Crystal, System, Method, Remark, Stable charge with the Fermi level at the VBM of monoclinic HfO2 [e], Stable charge with the Fermi level at the CBM of monoclinic HfO2 [e]
O vacancy with added H and F near the interface of monoclinic HfO2(001) on amorphous SiO2, "0.7 Å inside the m-HfO₂ layer, measured from interface 1", HSE06 hybrid DFT, one site in one model; shallow levels aren't counted, 2, 0.00